Pd6Au5Ag [P2/m], (001) surface, 20.6 Å film by optPBE-vdW (remark: doubtful: it includes the strain energy of another functional's geometry) -> E_surf 1.13 J m-2
AgCu2Cl4 [P-42m] by vdW-DF -> average DOS within approximately ±0.4 eV of the Fermi level 1.243 states/eV per atom
PbSnS2 [P3m1], v_Pb (q = 0), supercell of 36 atoms by LDA -> average DOS within approximately ±0.4 eV of the Fermi level 0.224 states/eV per atom
Zr6C5O [C2/m], v_C (q = 0) (site 2 of 3), supercell of 36 atoms by r2SCAN+SOC -> average DOS within approximately ±0.4 eV of the Fermi level 0.221 states/eV per atom
Hg2STe [P-4m2], Cl substituting for Te, 1 in 8 by HSE06 -> theoretical energy separation between the highest filled and lowest empty states 0.000 eV
Sn4GeSi7 [Cm], neutral Si vacancy (site 2 of 7), 36-atom cell, from the pure elements by LDA (remark: doubtful: it includes the strain energy of another functional's geometry) -> E_f 1.32 eV
ZrVS4 [Pc], (010) slab, 12.0 Å thin film by HSE06 (remark: doubtful) -> theoretical bandgap energy 0.49 eV
La2RhIn8 [P4/mmm], Ag_In (site 2 of 3), x_Ag = 12.5% by HSEsol (remark: doubtful: the average over energy may be far from the value at the Fermi level itself, and can even change the other way) -> average DOS within approximately ±0.4 eV of the Fermi level 0.332 states/eV per atom
ordered Cd0.5Zn0.5S [Cm], Hg_Cd (site 1 of 2), on 1 of 8 sublattice sites by LDA (remark: doubtful: it includes the strain energy of another functional's geometry) -> ΔE_sub 0.81 eV
ScTi2Fe3 [P4/mmm] by HSE06 -> theoretical bandgap energy 0.00 eV
ordered Ti2Ge0.5Si0.5 [P4/mcc], v_Ti (q = 0), supercell of 24 atoms by HSE06 -> average DOS within approximately ±0.4 eV of the Fermi level 0.576 states/eV per atom
TiW2Al9 [Fmmm] by EAM (force field) -> B0 98 GPa
Ru2CoNi2Al5 [P4/mmm], v_Ni (q = 0), supercell of 40 atoms by r2SCAN -> largest displacement of a host atom 0.052 Å
BaCaHf2O6 [Imm2], v_O (q = 0) (site 2 of 3), 30-atom cell, μi = μi(pure element) by r2SCAN+rVV10 -> E_f 7.14 eV
CuBiO3 [Pnma], (100) slab, 13.2 Å thin film by r2SCAN -> work function φ 5.23 eV
Mg2Si [Fm-3m], Se substituting for Si, 1 in 16 by MS-PBEl (remark: doubtful: the moment doesn't fit the electron count, so bands are partly filled on this k-mesh) -> net magnetic moment of the simulation cell (spin only) 0.993 Bohr magnetons, maximum local spin moment 0.009 Bohr magnetons
Zr2FePt9 [P4/mmm], Hf substituting for Zr, 1 in 4 by PET-OMat-S (machine-learned potential) (remark: not the ground state) -> ΔE_sub -0.19 eV
Cs2MnBr6, thin (111)-oriented layer, roughly 12 angstroms thick, using the ordered phase's crystallographic axes by PBEsol -> magnetization M 0.33 μB per atom
Y4HfN5 [I4/m] by GAM -> enthalpy of formation -1.09 eV atom⁻¹
Sr2Ag [Pnma], (001) surface, 11.1 Å film by vdW-DF3-opt1 -> average DOS within approximately ±0.2 eV of the Fermi level 0.642 states/eV per atom
Be6NiZn [R-3m] by SG4 -> average DOS within approximately ±0.2 eV of the Fermi level 0.195 states/eV per atom
Ta4RhCo [P4/mcc], (101) slab, 7.8 Å thin film by HSE06 (remark: doubtful: it includes the strain energy of another functional's geometry) -> E_surf 2.82 J m-2
Ca3WN3 [P63/m] by HSE06 -> average DOS within approximately ±0.4 eV of the Fermi level 0.312 states/eV per atom
FrLiPo [P4/nmm], (100) slab, 12.9 Å thin film by HSE06 -> ionization energy 4.10 eV
BaLa3, thin (11-20)-oriented layer, ~11 Å thick, outermost Ba replaced by Sr by HSE06 -> theoretical bandgap energy 0.00 eV
TiGeO4 [C2/m], (100) slab, 9.3 Å thin film by LDA -> ionization energy 6.36 eV
hexagonal BaTiO3 [P63/mmc], Sb substituting for Ti (site 1 of 2), 1 in 6 by BEEF-vdW (remark: doubtful) -> net magnetic moment of the simulation cell (spin only) 0.294 Bohr magnetons, maximum local spin moment 0.159 Bohr magnetons
hexagonal Na3P [P63/mmc] by r2SCAN -> theoretical widest band gap in the vicinity of the Fermi level 1.015 eV, theoretical energy separation between the highest filled and lowest empty states 1.015 eV
Cd2Si [Fm-3m] by SCAN -> atomic volume 21.7 Å3/atom
Ta2AuAl [P4/mmm], Hg_Al, on 1 of 8 sublattice sites by MACE-MPA-0 (machine-learned potential) -> ΔE_sub 1.43 eV
Nb2Mo2S3Se5 [P3m1], Te substituting for Se (site 2 of 5), 1 in 15 by r2SCAN+rVV10 -> ΔE_sub 0.66 eV
Ca2Zn3 [Immm], (100) slab, 4.4 Å thin film by HSE06 -> work function φ 2.79 eV